Calculated properties

Within r²SCAN, trigonal ordered Al₀.₅Ga₀.₅N [P3m1] is found to have a calculated minimum direct energy gap of 3.379 eV.
trigonal YLuSc₂O₆ [P3̄m1] was studied in r²SCAN, where its calculated minimum direct energy gap equals 3.579 eV.
Within GW (G0W0@r2SCAN), triclinic C₁₀H₆Cl₂N₂S₂ [P1̄] (pressure: 1 GPa) is found to have a calculated minimum direct energy gap of 4.258 eV.
tetragonal Ag₂ZnSiO₄ [I4̄] was studied in BEEF-vdW, where its calculated minimum direct energy gap equals 1.043 eV.